Calculated properties

r²SCAN and r²SCAN+rVV10 run on BaAu2GeSe4 (space group I222) finished: frequency of the highest polar LO mode = 280 cm-1
r²SCAN and r²SCAN+rVV10 run on Ba3AlP3 (space group Cmce) finished: frequency of the highest polar LO mode = 410 cm-1
r²SCAN+U and HSE06 run on Sr2CoWO6 (space group P-1) finished: frequency of the highest polar LO mode = 766 cm-1
r²SCAN+rVV10 and HSE06 run on KMnP (space group P4/nmm) finished: frequency of the highest polar LO mode = 323 cm-1
r²SCAN+U and HSE06 run on VOF2 (space group P1) finished: frequency of the highest polar LO mode = 1010 cm-1
r²SCAN+U and HSE06 run on α-Co2P2O7 (space group P2_1/c) finished: frequency of the highest polar LO mode = 1242 cm-1
r²SCAN+U and HSE06 run on NaGdCoWO6 (space group P2_1) finished: frequency of the highest polar LO mode = 886 cm-1
r²SCAN+U and HSE06 run on K2VO(P2O7) (space group P4bm) finished: frequency of the highest polar LO mode = 1271 cm-1